Computed values

- 4H-silicon carbide (P6_3mc), Na replacing Si, 4H polytype, quasi-cubic (k) Si site, charge -3: r²SCAN Na–C distance to the 3 nearest C neighbors 2.18 Å, force constant k of the Na–C stretch (3 nearest C atoms) 6.2 eV/Å², separation between sodium and its 4th closest neighboring carbon atom 2.21 Å, bond-stretching force constant k between Na and its 4th closest C atom 5.6 eV/Å²